Compound  Symmetry  Case  Theory  Remark  ω<sub>max</sub>(Γ) [cm-1]
B2 CoAl  -  +1.5% shear strain between [001] and [110]  r²SCAN  without LO-TO splitting  359
Cd<sub>4</sub>Zn<sub>3</sub>S<sub>7</sub>  R3m  -  r²SCAN  without LO-TO splitting  338
HfZr<sub>3</sub>CN<sub>2</sub>  Imm2  -  MACE-MPA-0 (machine-learned potential)  without LO-TO splitting  485
L12 FePt<sub>3</sub>  -  +1.6% biaxial strain in the (001) plane, other dimensions held  r²SCAN  not the ground state; without LO-TO splitting  173
AgCu2Sn  I-4m2  -  PBEsol  without LO-TO splitting  183
Cd<sub>3</sub>Ga<sub>3</sub>Te<sub>2</sub>SeI<sub>3</sub>  P31m  -  r²SCAN+D3(BJ)  without LO-TO splitting  255
HfTeH<sub>2</sub>  R-3m  -  rev-vdW-DF2  without LO-TO splitting  1290
NiAlCu<sub>2</sub>  I-4m2  -  HSE06  without LO-TO splitting  297